Calculated properties

4H-silicon carbide, F_i-S_C pair, 4H polytype, charge 0, spin 1/2, on the hexagonal site of C, about Cs symmetry, nucleus: C with 4 Si at 1.88 to 1.89 Å, 3.55 Å from the atom with the most spin, mean of 2 alike by DFT-HSE06 (remark: probably depends on the cell's size) -> ¹³C Fermi contact term a 27.9 MHz, anisotropic ¹³C HFC A_aniso (A∥ = A_iso + 2A_aniso) 0.15 MHz, ∫(ρ↑ − ρ↓) dV over the atom's Voronoi cell 0.005 electrons, Ns↑ − Ns↓ in the atom's PAW sphere 0.004 electrons
carbon (C) in Fd-3m, No. 227, H_i-S_C pair, charge 0, spin 1/2, about Cs symmetry, nucleus: C with 4 C at 1.52 to 1.60 Å, 2.77 Å from the atom with the most spin by PBEsol on HSE06 geometries -> ¹³C Fermi contact term a 22.8 MHz, anisotropic ¹³C HFC A_aniso (A∥ = A_iso + 2A_aniso) 1.25 MHz, ∫(ρ↑ − ρ↓) dV over the atom's Voronoi cell 0.012 electrons